| formula | symmetry | case | theory | remark | result |
|---|---|---|---|---|---|
| Sr2HfZrO6 | I4/m | - | DFT-r2SCAN | - | m_h* (harmonic average over directions) 2.312 m_e; highest phonon frequency at q = 0 for the cell used in the calculation 819.0 cm-1 |
| monoclinic In₄Se₃S | Cm | - | PBE+D3 | - | m_h* (harmonic average over directions) 0.156 m_e |
| tetragonal InGaAl₂Sb₄ (indium gallium aluminum antimonide) | I4̄2m | - | DFT-PBEsol | - | m_h* (harmonic average over directions) 0.092 m_e; G_Hill 27.06 GPa; Young's modulus E in the Hill approximation 68.91 GPa; highest phonon frequency at q = 0 for the cell used in the calculation 315.7 cm-1; formation energy referenced to the P4̄m2 phases of GaAlSb₂ and InAlSb₂ -1.191 meV per atom; ν_H 0.273 |
| trigonal MgCdZn₂S₄ (magnesium cadmium zinc sulfide) | P3m1 | - | DFT-PBEsol | - | m_h* (harmonic average over directions) 0.508 m_e; G_Hill 23.50 GPa; Young's modulus E in the Hill approximation 63.15 GPa; C11 98.98 GPa; C12 52.78 GPa |
| orthorhombic MgZn₄S₄O | Imm2 | - | DFT-r2SCAN | - | m_h* (harmonic average over directions) 0.586 m_e; highest phonon frequency at q = 0 for the cell used in the calculation 466.5 cm-1; formation energy referenced to the Imm2 phases of MgZn₄O₅ and MgZn₄S₅ 4.369 meV per atom |
| triclinic Sn₄P₄IBr₃ | P1 | - | DFT-PBEsol | doubtful | m_h* (harmonic average over directions) 0.357 m_e |
| monoclinic Cd₂Mg₇ZnTe₁₀ (cadmium magnesium zinc telluride) | Pm | - | DFT-PBEsol | - | m_h* (harmonic average over directions) 0.347 m_e; formation energy referenced to the R3m phases of CdZn₄Te₅ and CdMg₄Te₅ 5.205 meV per atom |
| Pb3HfZrTiO9 | P3m1 | - | DFT-r2SCAN | - | m_h* (harmonic average over directions) 0.693 m_e |
| monoclinic BiBr₃ (bismuth bromide) | C2/m | 2D sheet, 2 monolayers | rev-vdW-DF2 | doubtful | m_h* (harmonic average over directions) 4.122 m_e |
| CdCl2 | R-3m | sheet, 1 layer | PBE+D3(BJ) | doubtful | m_h* (harmonic average over directions) 1.114 m_e |
| Na2Sb2TeSe3 | Pm | - | PW91 | doubtful | m_h* (harmonic average over directions) 0.658 m_e |
| MgCdSi2As4 | I-4 | - | WC | - | m_h* (harmonic average over directions) 0.182 m_e; G_Hill 29.18 GPa; Young's modulus E in the Hill approximation 76.05 GPa; highest phonon frequency at q = 0 for the cell used in the calculation 390.5 cm-1; formation energy referenced to the I4̄2d phases of CdSiAs₂ and MgSiAs₂ -1.368 meV per atom; ν_H 0.303 |
| monoclinic Ge₃Sn₂SiN₈ | Pm | - | rev-vdW-DF2 | doubtful | m_h* (harmonic average over directions) 3.447 m_e |
| Mg2ZnCl6 | C2/m | sheet, 1 layer | PBE+D3(BJ) | - | m_h* (harmonic average over directions) 1.407 m_e |
| ScAl3O6 | R3 | - | DFT-PBEsol | doubtful | m_h* (harmonic average over directions) 1.055 m_e |
| CdIn2Se3S | P1 | - | rSCAN | - | m_h* (harmonic average over directions) 0.370 m_e |